[transition-state theory on optB88-vdW//r²SCAN+rVV10] Si(100)-2×1:H, with a single H on every dimer atom, butanal adsorbed, 1.18 nm² cell (remark: not checked against measurements): common logarithm of k_des in s⁻¹ for the molecularly adsorbed species leaving intact at 150 °C = 12.1, common logarithm of k_des in s⁻¹ for the molecularly adsorbed species leaving intact at 250 °C = 12.9
[transition-state theory on r²SCAN+rVV10] bare Cu(111) surface, tricarbonyl(trimethylenemethane)ruthenium adsorbed on a full inhibitor layer of butanethiol (bound by BuSH → C4H9S* + ½ H2; 6.1 per nm²), less one molecule per cell,, 1.48 nm² cell (remark: not checked against measurements; with estimated vibrations): common logarithm of k_des in s⁻¹ for the molecularly adsorbed species leaving intact at 150 °C = 12.2
[transition-state theory on rev-vdW-DF2//r²SCAN+rVV10] a-Si3N4 with 4.3 NH2/nm² and 4.3 NH/nm², tetrakis(dimethylamido)hafnium adsorbed on a full inhibitor layer of trichloro(propyl)silane (bound by Si(nPr)Cl3 + H* → SiC3H7Cl2* + HCl; 2.6 per nm²), 1.16 nm² cell (remark: not checked against measurements; one patch of a glass that a learned potential made; the slab has a lower form; with estimated vibrations): common logarithm of k_des in s⁻¹ for the molecularly adsorbed species leaving intact at 150 °C = 12.2
[transition-state theory on r²SCAN+rVV10] model SiOCH: methylated a-SiO2, 2.8 Si-CH3 nm⁻², 1.4 OH nm⁻², MoO2Cl2 adsorbed on a full inhibitor layer of bis(dimethylamino)dimethylsilane (bound by SiMe2(NMe2)2 + H* → SiC4H12N* + C2H7N; 0.7 per nm²), 1.45 nm² cell (remark: not checked against measurements; one patch of a glass that a learned potential made; the slab may have a lower form; with estimated vibrations): common logarithm of k_des in s⁻¹ for the molecularly adsorbed species leaving intact at 250 °C = 13.0